{"compound": "MoS₂", "system": "sheet, bilayer, one layer rotated by 180°, S at the hollow site", "method": "non-SCC DFTB+LJ (tight binding)", "computed band gap [eV]": 2.0}
{"compound": "ordered In₀.₇₅Ga₀.₂₅As₀.₅P₀.₅", "space_group": "Pm", "system": "2:2 superlattice", "method": "HSE06", "computed band gap [eV]": 0.9}
{"compound": "Ni₂FeMn", "space_group": "I4/mmm", "method": "r2SCAN", "computed band gap [eV]": 0.0}
{"compound": "AlScLa₂O₆", "space_group": "P4/mmm", "system": "1:1 superlattice", "method": "HSEsol", "computed band gap [eV]": 4.3}
{"compound": "Sn2SiGeC4", "space_group": "P3m1", "system": "2 + 2 superlattice", "method": "HSE06@PBE", "computed band gap [eV]": 2.0}
{"compound": "In2GaAlAs4", "space_group": "P-4m2", "method": "r2SCAN", "computed band gap [eV]": 0.7}
{"compound": "GaAlIn₄As₄Sb₂", "space_group": "P3m1", "system": "1:1 superlattice", "method": "optB88-vdW", "computed band gap [eV]": 0.0}
{"compound": "Mg3AsP", "space_group": "P-42m", "system": "2 + 2 superlattice", "method": "PBEsol", "computed band gap [eV]": 0.8}
{"compound": "KLaTi2O6", "space_group": "P4/mmm", "method": "PBEsol", "computed band gap [eV]": 1.8}
{"compound": "ordered In₀.₅Ga₀.₅S", "system": "sheet", "method": "LDA", "computed band gap [eV]": 1.7}
{"compound": "Sb₂FeGaO₆", "space_group": "R3", "method": "HSE03", "remark": "not the ground state", "computed band gap [eV]": 2.6}
{"compound": "PbCdK₂PSb", "space_group": "Pm", "system": "1:1 superlattice", "method": "PBEsol", "remark": "doubtful: the gap is so narrow that the bands may be crossed or inverted", "computed band gap [eV]": 0.1}